IrRu (space group Pm-3m), at the lattice parameters of RuAl; revPBE; density of states within about 0.2 eV of the Fermi energy: 1.764 states/eV per atom; Fermi velocity averaged over the Fermi surface: 3.421 10⁵ m/s; spin polarisation in the vicinity of the Fermi level: 10.37 %; highest spin moment of any atom: 0.378 Bohr magnetons
Ti4HfC2N3 (space group Imm2), ε_biax = -1% in the (001) plane; DFT (PBE); density of states within about 0.2 eV of the Fermi energy: 0.324 states/eV per atom; elastic strain energy: 3.942 meV/atom; avg. in-plane stress (+ = tension): -6.019 GPa
Sn2CGe (space group P-4m2); DFT-LDA; density of states within about 0.2 eV of the Fermi energy: 0.093 states/eV per atom; shear modulus (VRH average): 50.02 GPa; VRH-averaged elastic modulus E: 125.5 GPa; c11: 150.8 GPa; c12: 44.59 GPa; c13: 59.36 GPa
FePtPd2 (space group Fm-3m); r2SCAN meta-GGA; density of states within about 0.2 eV of the Fermi energy: 0.682 states/eV per atom; Fermi velocity averaged over the Fermi surface: 3.369 10⁵ m/s; spin polarisation in the vicinity of the Fermi level: -37.24 %; highest spin moment of any atom: 3.498 Bohr magnetons
RhZr2 (space group I4/mcm), (001)-plane biaxial strain: -2.25%, cell clamped out of plane; DFT-LDA; density of states within about 0.2 eV of the Fermi energy: 1.280 states/eV per atom
Ag3Sb (space group Pmm2); SCAN; density of states within about 0.2 eV of the Fermi energy: 0.268 states/eV per atom
D03 SnNi3; LAK; density of states within about 0.2 eV of the Fermi energy: 0.711 states/eV per atom; Fermi velocity averaged over the Fermi surface: 4.686 10⁵ m/s
Sb3Al2N2P3 (space group R3m), at 2.5 GPa; DFT (PBEsol); density of states within about 0.2 eV of the Fermi energy: 0.281 states/eV per atom
MoTaZr2C4 (space group C2/m), ε_biax = -3% in the (100) plane; RPBE; density of states within about 0.2 eV of the Fermi energy: 0.303 states/eV per atom
TaTiSi2 (space group P-6m2); DFT (PBE); density of states within about 0.2 eV of the Fermi energy: 0.456 states/eV per atom; Fermi velocity averaged over the Fermi surface: 6.221 10⁵ m/s
Zr2NSe (space group R-3m); DFT-LDA; density of states within about 0.2 eV of the Fermi energy: 0.393 states/eV per atom; Fermi velocity averaged over the Fermi surface: 5.162 10⁵ m/s
Sn2Fe3Mn3 (space group P-6m2), (0001)-plane biaxial strain: +3%, cell clamped out of plane; AM05 (remark: doubtful: the cell may not be fully relaxed); density of states within about 0.2 eV of the Fermi energy: 1.030 states/eV per atom; spin polarisation in the vicinity of the Fermi level: -26.49 %; highest spin moment of any atom: 2.620 Bohr magnetons